Formula & Space group & System & Functional & Result \\
\hline
CaKSb & No. 194 & - & DFT (PBEsol) & hole conductivity effective mass (directional harmonic mean) 0.139 m_e; G$_{Hill}$ 20.33 GPa; VRH Young's modulus 49.58 GPa; single-crystal elastic constant C11 60.97 GPa; single-crystal elastic constant C12 20.95 GPa \\
Cl$_{6}$GeRbSc & No. 149 & (10$\bar{1}$0) plane strained biaxially by -2.25%, remaining dimensions unchanged & MACE-MPA-0 (machine-learned potential) & lowest zone-centre optic mode frequency (negative when imaginary) -26.64 cm-1 \\
V2WMo & Fm-3m & at 3 GPa & DFT (PBEsol) & lowest zone-centre optic mode frequency (negative when imaginary) 199.6 cm-1 \\
AsNb$_{3}$P$_{2}$ & No. 187 & - & DFT (PBEsol) & in-plane ρλ product 53.77 10⁻¹⁶ Ω m²; ρλ along the c-axis 34.26 10⁻¹⁶ Ω m²; VRH Poisson's ratio 0.246; longitudinal sound velocity v$_{l}$ (polycrystalline) 6.954 km/s; shear sound speed (polycrystalline) 4.036 km/s; elastic-constant Debye temperature T$_{D}$ 528.3 K \\